| crystal | system | method | distance from the F atom to its nearest neighbour, Sb (charge +1) [Å] | distance from the F atom to its nearest neighbour, Sb (charge -1) [Å] |
|---|---|---|---|---|
| orthorhombic Sb2Se3 | F in an interstitial position (F_{i}) | DD-RSH-CAM | 1.98 | 2.04 |